At the DFT (r2SCAN) level, Zn_Al at the Σ5 (310)[001] STGB of CsCl-type RuAl (A = 0.84 nm² per solute) (remark: not checked against measurements) shows a lowest segregation energy, referenced to a substitutional site in bulk RuAl (negative values favour segregation) of -0.69 eV.
According to DFT (r2SCAN), Cl substituting for Al at the coincidence interface of RuAl(110) with Si-terminated 3C-SiC(111) (one solute atom per 1.64 nm², matched at 13:20 surface cells, rotated by 16.1°, SiC strained by 0.8% and -1.3%) (remark: not checked against measurements; an idealized interface, with no sites tried inside the SiC; the host has moments that may be an artifact) has a lowest segregation energy, referenced to a substitutional site in bulk RuAl (negative values favour segregation) of -2.51 eV.
At the RPBE level, Al substituting for Ru at the metastable form of the coincidence interface of RuAl(110) with O-terminated α-quartz SiO2(0001) (one antisite atom per 1.26 nm², 10:6 coincidence of surface cells, 0° rotation, SiO2 strained by 1.1% and -1%) (remark: not checked against measurements; an idealized interface, with no sites tried inside the SiO2; the partner has distorted; the clean interface may be only metastable; the host has moments that may be an artifact; the interface was relaxed in a higher electronic state) shows a lowest segregation energy, referenced to a substitutional site in bulk RuAl (negative values favour segregation) of -3.02 eV.